First-principles data

| compound | system | method | remark | result |
|---|---|---|---|---|
| reaction Ir(MeCp)(chd)* → Ir(MeCp)* + chd* on Ir(211) precovered with 5.5 H per nm² | 1.82 nm² cell, chd: 1,3-cyclohexadiene | harmonic transition-state theory on RPBE//rev-vdW-DF2 | may be too fast, as any rise to the separated fragments isn't counted | log10 of the reaction probability per collision from the gas (300 °C, if the layer doesn't block it) -7.9 |
| the reaction Si3H8* → SiH3SiH2SiH2* + H* on Si-terminated C54-TiSi2(111) precovered with 15.4 F per nm² | 1.36 nm² cell | harmonic transition-state theory on optB88-vdW//rev-vdW-DF2 | the same calculation in rev-vdW-DF2 missed its lab check on clean surfaces' barriers; the layer has a lower arrangement that the search missed; the surface itself rearranges; counts from the reactant's rearranged layer; may include a further rebuilding of the surface | log10 of the reaction probability per collision from the gas (300 °C, if the layer doesn't block it) -14.0 |
| H loss from adsorbed SiH₂Cl₂ to give SiHCl₂* and H* on the Ni/Si termination of NiSi(111) after preadsorption of 8.6 CO/nm² | surface cell area 1.16 nm² | harmonic transition-state theory on RPBE//rev-vdW-DF2 | the barrier may be too high, as the path starts above the reactants' lowest state | log10 of the reaction probability per collision from the gas (300 °C, if the layer doesn't block it) -25.1 |
| loss of one H atom from adsorbed CH₃CH(CH₃)OH to the Ru(0001) surface, leaving CH₃CH(CH₃)O* and H*, at a CO precoverage of 9.8 per nm² | surface cell area 1.02 nm² | harmonic transition-state theory on optB88-vdW//rev-vdW-DF2 | the same calculation in rev-vdW-DF2 missed its lab check on clean surfaces' barriers; the barrier may be too high, as the path starts above the reactants' lowest state; any barrier to entering the layer is left out; may be too fast, as any rise to the separated fragments isn't counted | log10 of the reaction probability per collision from the gas (300 °C, if the layer doesn't block it) -3.3 |
| dissociation of adsorbed MoF₅ into adsorbed MoF₄ and F on Si-precovered Mo(110) (10.7 Si atoms per nm²) | surface cell area 1.12 nm² | harmonic transition-state theory on r2SCAN+rVV10//rev-vdW-DF2 | the same calculation in rev-vdW-DF2 missed its lab check on clean surfaces' barriers; may be too fast, as any rise to the separated fragments isn't counted | log10 of the reaction probability per collision from the gas (300 °C) 0.0 |
| adsorbed HCOOH splitting into adsorbed HCO and OH on Rh(211) predosed with 1.7 (EtCp) per nm² | surface cell area 1.78 nm² | harmonic transition-state theory on optB88-vdW//rev-vdW-DF2 | the same calculation in rev-vdW-DF2 missed its lab check on clean surfaces' barriers; any barrier to entering the layer is left out | log10 of the reaction probability per collision from the gas (300 °C, if the layer doesn't block it) -0.3 |
| dissociation of adsorbed Mo(PF₃)₆ into adsorbed Mo(PF₃)₅ and PF₃ on the Si-terminated (112) surface of tetragonal MoSi₂ | - | harmonic transition-state theory on r2SCAN+rVV10//rev-vdW-DF2 | the same calculation in rev-vdW-DF2 missed its lab check on barriers | log10 of the reaction probability per collision from the gas (300 °C) -12.3 |
| reaction CoCp2* → Co(cyclo[CCHCHCHCH])(Cp)* + H* on Co/Si-terminated CoSi(100) precovered with 1.9 (Cp) per nm² | surface cell area 1.56 nm² | harmonic transition-state theory on RPBE//rev-vdW-DF2 | any barrier to entering the layer is left out; may be too fast, as any rise to the separated fragments isn't counted | log10 of the reaction probability per collision from the gas (300 °C, if the layer doesn't block it) -10.1 |
| reaction Ru(dmbd)(CO)3* → Ru(dmbd)(CO)2* + CO* on Al-terminated RuAl(100) precovered with 6.2 CH3 per nm² | 1.61 nm² cell, dmbd: 2,3-dimethylbutadiene | harmonic transition-state theory on RPBE//rev-vdW-DF2 | the barrier may be too high, as the path starts above the reactants' lowest state; a lower path may have been missed; DFT didn't follow the whole path; may be too fast, as any rise to the separated fragments isn't counted | log10 of the reaction probability per collision from the gas (300 °C, if the layer doesn't block it) -37.1 |
| the reaction ScBr3* → ScBr2* + Br* on Al/Sc-terminated Al3Sc(111) precovered with 16.4 Al per nm² | 1.16 nm² cell | harmonic transition-state theory on optB88-vdW//rev-vdW-DF2 | the same calculation in rev-vdW-DF2 missed its lab check on clean surfaces' barriers; the barrier may be too high, as the path starts above the reactants' lowest state; may be too fast, as any rise to the separated fragments isn't counted | log10 of the reaction probability per collision from the gas (300 °C) 0.0 |
| dissociation of adsorbed SiH₃N(CH₃)₂ into adsorbed SiH₂N(CH₃)₂ and H on Br-covered, Si-terminated tetragonal WSi₂(112) (6.4 Br nm⁻²) | surface cell area 1.24 nm² | harmonic transition-state theory on r2SCAN+rVV10//rev-vdW-DF2 | the same calculation in rev-vdW-DF2 missed its lab check on clean surfaces' barriers; the layer has a lower arrangement that the search missed; the surface itself rearranges; the layer rearranges into a higher form than its reference, and a lower one may exist; DFT didn't follow the whole path; may be too fast, as any rise to the separated fragments isn't counted | log10 of the reaction probability per collision from the gas (300 °C, if the layer doesn't block it) -11.0 |
| elementary step AlF₃* → AlF₂* + F* on the Al termination of Al₃Ta(110) at 8.6 nm⁻² C precoverage | surface cell area 1.4 nm² | harmonic transition-state theory on RPBE//rev-vdW-DF2 | the layer has a lower arrangement that the search missed; the surface itself rearranges; counts from the reactant's rearranged layer; the top may be too high, as its layer is in a higher form than the reactant's; may include a further rebuilding of the surface; any barrier to entering the layer is left out | log10 of the reaction probability per collision from the gas (300 °C, if the layer doesn't block it) 0.0 |